compound, space group, system, theory, calculated energy separation between the highest filled and lowest empty states [eV]
InGaPSb, Pmm2, "neutral Sb-on-Ga antisite (next to 2 P and 2 Sb), 32-atom cell", PBEsol, 0.000